clean Ru(0001) surface, reaction C8H18O3P* + H2O → OctPO3H2 + OH* at a full inhibitor layer of octylphosphonic acid (bound by OctPO3H2 → PC8H18O3* + ½ H2; 5.7 per nm²), in-plane cell area 1.57 nm² by r2SCAN+rVV10 (remark: this method missed its lab check on layers' densities and losses; other bonds change too; the gaseous product is hardly bound there) → final-state energy with products adsorbed, relative to reactants at infinite separation 2.67 eV
α-cristobalite SiO2(101) surface with a single-silanol density of 4.9 nm⁻², reaction O-H* + Hf(MeCp)2Me(OMe) → O-Hf(MeCp)2Me* + MeOH (Hf(MeCp)2Me(OMe) = methoxo(methyl)bis(methylcyclopentadienyl)hafnium), 1.63 nm² surface unit cell, gas-phase pressure of 10 Pa by transition-state theory on optB88-vdW//r2SCAN+rVV10 (remark: r2SCAN+rVV10 missed its lab check on sticking probabilities) → Arrhenius activation energy of the surface reaction starting from the adsorbed state at 250 °C 0.28 eV, log10 k_fwd (k_fwd in s⁻¹, adsorbed reactant) at 250 °C 8.1, log10 of the reverse rate constant in s⁻¹ at 250 °C 4.5, log10 of the reactive sticking coefficient at 250 °C -0.2
clean W(110) surface, reaction C3H4F3S* → C3H4F3* + S* at a full inhibitor layer of CF3C2H4SH (bound by CF3C2H4SH → C3H4SF3* + ½ H2; 6.1 per nm²), in-plane cell area 1.48 nm² by transition-state theory on r2SCAN+rVV10 (remark: this method missed its lab check on layers' densities and losses; the top and products are at different molecules of the layer; with estimated vibrations) → Arrhenius parameter E_a for the forward rate constant at 250 °C 0.48 eV, log10 of the forward pre-exponential factor (in s⁻¹) at 250 °C 13.0, decadic logarithm of the rate constant for the forward step in s⁻¹ at 250 °C 8.4, log10 of the one-way (forward) rate per site in s⁻¹ at 250 °C, with no reverse reaction 8.4
clean Cu(111) surface, reaction [C4H9S]* + AlH3(NMe3) → [C4H9S]AlH3* + NMe3 (AlH3(NMe3) = trihydrido(trimethylamine)aluminium) at a full inhibitor layer of butanethiol (bound by BuSH → C4H9S* + ½ H2; 6.1 per nm²), in-plane cell area 1.48 nm² by r2SCAN+rVV10 (remark: not checked against measurements; a higher saddle may lie on the way) → ΔE‡ relative to the separated reactants 2.18 eV, activation energy E_a referenced to the adsorbed state 2.43 eV